Calculated properties

Task: estimate the HSE06-D3(BJ)//r2SCAN+rVV10 result for the etch step (*O)3Si(OH) + HF(g) + HF(g) → (*O)2SiF(OH) + *OH + HF(g) (HF breaking the Si-O back bond, with a second HF as the proton's relay) on amorphous SiO2 with 4.1 OH per nm² (at a site where one Si atom starts bonded to O at 1.60, O at 1.63, O at 1.64, O at 1.64 Å, 1.45 nm² cell) (remark: not checked against measurements; one patch of a glass that a learned potential made; one site of one small amorphous model; the surface is metastable, as it has a lower form).
Answer: initial-state coadsorption energy E_coads for both molecules (negative values indicate binding) -1.20 eV

Q: What does r2SCAN+rVV10 give for the etch step (*N)2(*NH)SiF + HF(g) + NH3(g) → (*N)(*NH)SiF2 + *NH + NH3(g) (HF breaking the Si-N back bond (to *N), with NH3 as the proton's relay) on β-Si₃N₄(0001) surface with 6.0 NH₂ and 6.0 NH groups per nm² (simulation cell with a 1.50 nm² cross-section parallel to the surface) (remark: not checked against measurements; a proton is already shared or passed in the adsorbed state)?
A: The initial-state coadsorption energy E_coads for both molecules (negative values indicate binding) is -1.25 eV.